{"formula": "NiSn", "sg": "Pm-3m", "xc": "HSE06 hybrid DFT", "remark": "without LO-TO splitting", "ω_max(Γ) [cm⁻¹]": 124}